monoclinic MoVC (P2₁/m, No. 11) | HSE06 | lowest ω_opt(Γ) (< 0 if imaginary): 194.0 cm-1
cubic ScNbO₄ (F4̄3m, No. 216) | r²SCAN+D3(BJ)-ATM | formation energy: -3.1 eV atom⁻¹
tetragonal Zn₃S₂Te (I4̄m2, No. 119), +3.6% biaxial strain in the (001) plane, other dimensions held | PBEsol | strain energy: 21.66 meV per atom | mean in-plane stress σ_∥ (positive = tensile): 4.609 GPa
orthorhombic CaSb₂ (Cmcm, No. 63) | PBEsol | formation energy: -0.7 eV atom⁻¹